Computed values

Q: What does PBE+D3(BJ) give for trigonal ZrPtSe3Te in P3m1?
A: The density of electronic states g(E) within roughly 0.4 eV on either side of the Fermi level is 0.262 states/eV per atom.

Q: What does vdW-DF give for the (110) surface of LuReNiAl in F-43m (6.7 Å film) (remark: doubtful: it includes the strain energy of another functional's geometry)?
A: The surface energy γ is 1.39 J/m².